Al(CH₃)I₂* on Al-terminated Al₃Ta(110) by r2SCAN+rVV10//rev-vdW-DF2 (remark: the same calculation in rev-vdW-DF2 missed its lab check on binding energies) => harmonic free energy of adsorption at 10 Pa (200 °C) -0.91 eV, harmonic free energy of adsorption at 10 Pa (300 °C) -0.63 eV, harmonic free energy of adsorption at 10 Pa (400 °C) -0.36 eV
Langmuir–Hinshelwood step H₂* + Cl* → HCl* + H* on Co/Si-terminated CoSi(100) by harmonic transition-state theory on rev-vdW-DF2 (remark: this method missed its lab check on barriers; no saddle was found on the path) => log10 of the forward rate constant in s⁻¹ (200 °C, per site at unit coverages) 1.8, log10 of the forward rate constant in s⁻¹ (300 °C, per site at unit coverages) 3.9, log10 of the forward rate constant in s⁻¹ (400 °C, per site at unit coverages) 5.5, log10 of the backward rate constant in s⁻¹ (300 °C, per site at unit coverages) 13.1
amorphous Al2O3 with 7.2 OH per nm², Al atom (bonded to 3 C, and to O of the surface) of intact adsorbed AlEt3, coverage 0.90 per nm² by r2SCAN ΔSCF on r2SCAN+rVV10 geometries (remark: its lab check passed, but had no case like this; one small patch, and a learned potential made the glass; the surface is metastable, as it has a lower form; its calibration, in a metal, may not carry over) => core-level Al 2p3/2 binding energy (from the vacuum level of the adsorbate-free surface, calibrated to one measured line) 76.87 eV
otherwise chlorine-covered, 2×1-reconstructed (001) surface of silicon, reaction Si(SiH3)4(g) → Si(SiH3)3* + SiH3* (dissociative adsorption) at the two atoms of one dimer (bare Si and bare Si), 2.36 nm² supercell by HSE06-D3(BJ)//r2SCAN+rVV10 (remark: not checked against measurements) => adsorption energy before reaction (negative if bound) -1.40 eV, reaction energy (from the separated reactants to the product) -2.36 eV
Lu3Cu4Si4 in Immm, r2SCAN structure, axes a < b < c by LAK => mean Fermi velocity 6.37 ×10⁵ m/s
the reaction CHCHCC* → CHCC* + CH* on Ru(10-15) by harmonic transition-state theory on rev-vdW-DF2 (remark: this method missed its lab check on barriers) => log10 of the forward rate constant in s⁻¹ (200 °C) 3.6, log10 of the forward rate constant in s⁻¹ (300 °C) 5.3, log10 of the forward rate constant in s⁻¹ (400 °C) 6.6, log10 of the backward rate constant in s⁻¹ (300 °C, per site at unit coverages) 1.9
interstitial H near the interface of a-SiO₂ on a-InGaZnO₄ (interface model 2), site in a-SiO₂ at 0.4 Å from interface no. 2, bound to 1 O in the +1 state and to 1 Zn in the -1 state by TASK (remark: one site in one model; one charge is only metastable; the H stays a proton, with its electrons on the stack's own atoms; its depth differs with its charge; the same calculation in HSE06 missed its lab check) => transition level above valence band of amorphous InGaZnO4 (+1/0) 3.68 eV
the reaction Rh(acac)(cod)* → Rh(acac)* + cod* on Rh(111) precovered with 3.8 NH per nm², 1.57 nm² cell, acac: acetylacetonate, cod: 1,5-cyclooctadiene by optB88-vdW//rev-vdW-DF2 (remark: the same calculation in rev-vdW-DF2 missed its lab check on clean surfaces' barriers; the clean surface's value is doubtful; DFT didn't follow the whole path) => energy of the transition state less that on the clean surface, both relative to the gas 1.14 eV